Computed values

According to ωB97M-V with measured sublimation enthalpies, the reaction WCl5(g) + 5/3 (CH3)2NNH2(g) → W(s) + 5/3 CH3NCH2(g) + 5/6 N2(g) + 5 HCl(g) (remark: this method missed its lab check) has a reaction enthalpy at 298 K of -0.02 eV.
According to ωB97M(2) with measured sublimation enthalpies, the reaction CoCp(CO)2(g) + 5/2 HCHO(g) → Co(s) + 5/2 C2H2(g) + 9/2 CO(g) + 5/2 H2(g) (remark: the same calculation in ωB97M-V missed its lab check) has a reaction enthalpy at 298 K of 7.63 eV.
According to ωB97M-V with measured sublimation enthalpies, the reaction Ir(hfac)(CO)2(g) + 3/2 HCHO(g) → Ir(s) + 2 CF3CHO(g) + 1/2 C2H4(g) + 7/2 CO(g) (hfac: hexafluoroacetylacetonate) (remark: this method missed its lab check) has a reaction enthalpy at 298 K of 1.33 eV.
According to CCSD(T) with measured sublimation enthalpies and rev-vdW-DF2's formation energy of the solid, the reaction W(C6H6)2(g) + 5 SiH2I2(g) → WSi2(s) + 3 SiI2(g) + 6 C2H2(g) + 3 H2(g) + 4 HI(g) has a reaction enthalpy at 298 K of 15.64 eV.
According to CCSD(T) with measured sublimation enthalpies and rev-vdW-DF2's formation energy of the solid, the reaction 5 MoH2Cp2(g) + 6 SiH2I2(g) → Mo5Si3(s) + 10 CpH(g) + 3 SiI4(g) + 6 H2(g) has a reaction enthalpy at 298 K of -4.09 eV.
At the CCSD(T) with measured sublimation enthalpies level, the reaction Mo(CH2CHCH2)Cp(CO)2(g) + 14/3 O3(g) → Mo(s) + 6 CO2(g) + 4 CO(g) + 5 H2(g) shows a reaction enthalpy at 298 K of -34.77 eV.
According to CCSD(T) with measured sublimation enthalpies, the overall reaction RhF₆ (g) + 3H₂ (g) → Rh (s) + 6HF (g) has a reaction enthalpy at 298 K of -10.73 eV.
At the CCSD(T) with measured sublimation enthalpies and rev-vdW-DF2's formation energy of the solid level, the reaction 1/2 [ScBr3]2(g) + 4 SiHCl3(g) → ScSi(s) + 3 SiBrCl3(g) + 1/2 H2(g) + 3 HCl(g) shows a reaction enthalpy at 298 K of 3.76 eV.
At the ωB97M(2) with measured sublimation enthalpies level, the reaction Pt(CH2CHCH2)2(g) + H2O2(g) → Pt(s) + 2 CH2CCH2(g) + 2 H2O(g) (remark: the same calculation in ωB97M-V missed its lab check) shows a reaction enthalpy at 298 K of -1.79 eV.
According to ωB97M(2) with measured sublimation enthalpies and rev-vdW-DF2's formation energy of the solid, the IrF₆/SiH₄ process 4 IrF₆ (gas) + 10 SiH₄ (gas) -> Ir₄Si₅ (solid) + 5 SiF₄ (gas) + 18 H₂ (gas) + 4 HF (gas) (remark: the same calculation in ωB97M-V missed its lab check) has a reaction enthalpy at 298 K of -61.63 eV.
According to ωB97M-V with measured sublimation enthalpies, the reaction Cu(hfac)2(g) + N2H4(g) → Cu(s) + 2 Hhfac(g) + NHNH(g) (Hhfac: hexafluoroacetylacetone (enol), hfac: hexafluoroacetylacetonate) (remark: this method missed its lab check) has a reaction enthalpy at 298 K of 0.50 eV.
At the CCSD(T) with measured sublimation enthalpies and rev-vdW-DF2's formation energy of the solid level, the reaction Ti(N(CH3)2)4(g) + 3/2 SiH3Cl(g) → TiSi(s) + 1/2 SiHCl3(g) + 4 CH3NCH2(g) + 4 H2(g) shows a reaction enthalpy at 298 K of 4.05 eV.
According to ωB97M(2) with measured sublimation enthalpies, the reaction Ru(dmbd)(CO)3(g) + 5 O3(g) → Ru(s) + 9 CO2(g) + 5 H2(g) (dmbd: 2,3-dimethylbutadiene) (remark: the same calculation in ωB97M-V missed its lab check) has a reaction enthalpy at 298 K of -40.16 eV.
At the ωB97M-V with measured sublimation enthalpies level, the reaction Ni(acac)2(g) + 13/11 SiH4(g) → Ni(s) + 13/11 SiH3OC(CH3)(CHC(CH3)(O))(g) + 4/11 CH3C(CH2)OH(g) + 13/11 C2H4(g) + 7/11 CO2(g) (acac: acetylacetonate) (remark: this method missed its lab check) shows a reaction enthalpy at 298 K of -0.22 eV.
At the ωB97M-V with measured sublimation enthalpies and rev-vdW-DF2's formation energy of the solid level, the reaction Ni(dmap)2(g) + 2/3 Si3H8(g) → NiSi2(s) + Hdmap(g) + CH3N(CH3)CH2C(CH3)O(g) + 8/3 H2(g) (Hdmap: 1-dimethylamino-2-propanol, dmap: 1-dimethylamino-2-propoxide) (remark: this method missed its lab check) shows a reaction enthalpy at 298 K of -1.66 eV.
According to CCSD(T) with measured sublimation enthalpies and rev-vdW-DF2's formation energy of the solid, the reaction 2 NiCp2(g) + 3 Al(CH3)3(g) + 13/2 H2(g) → Ni2Al3(s) + 4 CpH(g) + 9 CH4(g) has a reaction enthalpy at 298 K of -8.62 eV.